First-principles data

Crystal; System; Functional; Remark; Transition-state energy (relative to the separated reactants) [eV]; Shift of the transition-state energy by the inhibitor (inhibited less uninhibited surface, each at its best site) [eV]
NH2/NH-terminated amorphous Si3N4 (4.3 NH2/nm², 4.3 NH/nm²); "reaction Mo(C6H6)2 → Mo(C6H6)* + C6H6 at a full inhibitor layer of acetylacetone (enol) (bound by Hacac + NH2* → C5H7O2* + NH3; 3.4 per nm²), less one molecule per cell,, simulation cell cross-section 1.16 nm²"; optB88-vdW//r2SCAN+rVV10; "not checked against measurements; a structure isn't fully relaxed; an unconfirmed saddle; its edge-sharing tetrahedra may be unusually reactive; one patch of a glass that a learned potential made; the slab has a lower form"; 1.36; 0.33